{"compound": "intermetallic Pt₃Ni", "space_group": "Pmmm, #47", "system": "(110) surface, film 8.8 angstroms in thickness", "method": "hybrid DFT (HSE06)", "electronic DOS in a window of about ±0.2 eV centered on the Fermi energy [states/eV per atom]": 0.443, "spin polarization near the Fermi level [%]": -14.05, "maximum local spin moment [Bohr magnetons]": 1.457}
{"compound": "AgTeF6", "space_group": "Fm-3m", "system": "neutral Ag vacancy, 32-atom cell", "method": "r²SCAN-L", "electronic DOS in a window of about ±0.4 eV centered on the Fermi energy [states/eV per atom]": 0.197}
{"compound": "PdTl₂Br₂Cl₄", "space_group": "I4/mmm, #139", "system": "(100) surface, film 13.9 angstroms in thickness", "method": "HSEsol", "electron affinity [eV]": 6.07}
{"compound": "zirconium tantalum molybdenum sulfide ZrTa₂MoS₈", "space_group": "Pmm2, #25", "method": "DFT (PBEsol)", "electronic DOS in a window of about ±0.4 eV centered on the Fermi energy [states/eV per atom]": 0.508, "maximum local spin moment [Bohr magnetons]": 0.000}
{"compound": "BiSbAs2", "space_group": "Pm", "system": "neutral Bi-on-Sb antisite, 32-atom cell", "method": "hybrid DFT (HSE06)", "electronic DOS in a window of about ±0.4 eV centered on the Fermi energy [states/eV per atom]": 0.100}
{"compound": "Mg6Pd2Zn", "space_group": "P-3m1", "system": "(11-20) surface, 9.2 Å film", "method": "DFT (r2SCAN)", "specific surface energy [J/m²]": 0.90}
{"compound": "intermetallic La₂InBi₅", "space_group": "Cmmm, #65", "system": "lead incorporated on the indium sublattice, substitution level 1/4", "method": "BEEF-vdW", "electronic DOS in a window of about ±0.4 eV centered on the Fermi energy [states/eV per atom]": 0.619}
{"compound": "Na3CoO2", "space_group": "P42/mnm", "system": "(100) surface, 9.3 Å film", "method": "DFT (PBEsol)", "net magnetization [Bohr magnetons per atom]": 0.33}
{"compound": "calcium sulphate", "space_group": "I4₁/a, #88", "system": "silver incorporated on the calcium sublattice, substitution level 1/8", "method": "r²SCAN+D3(BJ)", "total magnetic moment per cell [Bohr magnetons]": 0.998, "maximum local spin moment [Bohr magnetons]": 0.374}
{"compound": "intermetallic YTaAl", "space_group": "P4/nmm, #129", "method": "PET-OMAD-S (machine-learned potential)", "remark": "without LO-TO splitting", "ω_max(Γ) [1/cm]": 307}
{"compound": "hafnium titanium silicide HfTiSi", "space_group": "P4/nmm, #129", "system": "(001) surface, film 14.5 angstroms in thickness", "method": "AM05", "remark": "doubtful: it includes the strain energy of another functional's geometry", "specific surface energy [J/m²]": 2.16}
{"compound": "intermetallic MnFe₂Co₂Ni₇", "space_group": "P4/mmm, #123", "system": "aluminum incorporated on the cobalt sublattice, substitution level 1/8", "method": "DFT (r2SCAN)", "electronic DOS in a window of about ±0.4 eV centered on the Fermi energy [states/eV per atom]": 0.585, "spin polarization near the Fermi level [%]": -47.98, "total magnetic moment per cell [Bohr magnetons]": 67.97, "maximum local spin moment [Bohr magnetons]": 3.578}
{"compound": "W4CoCuAl10", "space_group": "Pmmm", "method": "hybrid DFT (HSE06)", "remark": "doubtful: it includes the strain energy of another functional's geometry", "enthalpy of formation [eV per atom]": -0.18}
{"compound": "intermetallic Co₂Pt₂Ni₃", "space_group": "C2/m, #12", "method": "BEEF-vdW", "net magnetization [Bohr magnetons per atom]": 0.90}
{"compound": "intermetallic Ta₂NbW₃", "space_group": "C2/m, #12", "system": "molybdenum incorporated on the tantalum sublattice (site 2 of 3), substitution level 1/12", "method": "DFT (r2SCAN)", "electronic DOS in a window of about ±0.4 eV centered on the Fermi energy [states/eV per atom]": 0.660}
{"compound": "InBP₂", "space_group": "R3m, #160", "method": "DFT (PBEsol)", "electronic DOS in a window of about ±0.4 eV centered on the Fermi energy [states/eV per atom]": 0.146}